Within DFT-r2SCAN, CaW4As4 (space group Cmmm) (no spin) is found to have an atomic volume of 19.1 Å3/atom.
LaTaCuSi (space group Pmma) was studied in DFT-r2SCAN, where its atomic volume equals 20.5 Å3/atom.
Within r2SCAN+U, orthorhombic Cu$_{8}$GeSi$_{3}$O$_{16}$ (space group C222) is found to have an atomic volume of 10.3 Å3/atom.
Within DFT-r2SCAN, PtAgC (space group P-3) is found to have an atomic volume of 14.1 Å3/atom.
triclinic ZrNbMoS$_{5}$ (space group P1) was studied in r2SCAN+rVV10, where its atomic volume equals 18.8 Å3/atom.
Within HSEsol, CsRb5Te3 (space group Pnma) is found to have an atomic volume of 45.6 Å3/atom.
Fe2P3O10Cl (space group C2) was studied in DFT-r2SCAN, where its atomic volume equals 16.0 Å3/atom.
triclinic Ti$_{3}$RuGa$_{2}$Ge$_{3}$ (space group P1) was studied in DFT-r2SCAN, where its atomic volume equals 16.3 Å3/atom.
Within DFT-r2SCAN, tetragonal Mn$_{7}$Ir$_{2}$Ga (space group I4$_{1}$/amd) is found to have an atomic volume of 14.1 Å3/atom.
Within DFT-r2SCAN, cubic AlSi (space group F-43m) is found to have an atomic volume of 23.4 Å3/atom.
Within DFT-r2SCAN, orthorhombic MgNiAl$_{5}$ (space group Pmma) is found to have an atomic volume of 16.2 Å3/atom.
Within DFT-r2SCAN, orthorhombic SrV$_{3}$NSe$_{4}$ (space group Cmc2$_{1}$) is found to have an atomic volume of 20.2 Å3/atom.